Computed values

## TlHBr2, (100) film, about 7 Å thick (on the ordered crystal's own axes), with Cl for the outermost Br
HSE06 results
electron affinity: 2.93 eV

## FeAlGe (iron aluminum germanide) (P4/nmm, #129), (001) facet, 16.4 Å film
rev-vdW-DF2 results
density of states within about 0.2 eV of the Fermi level: 0.543 states/eV per atom

## MoAlSb (molybdenum aluminum antimonide) (I4mm, #107), (100) facet, 3.4 Å film
r2SCAN results
mean distance to the nearest neighbour: 2.716 Å
distance between the film's outermost nuclei: 2.248 Å
shortest distance between two atoms: 2.708 Å

## Cu4Zr2Te5S (Cm)
PET-OMAD-S (machine-learned potential) results
volume: 23.4 Å³/atom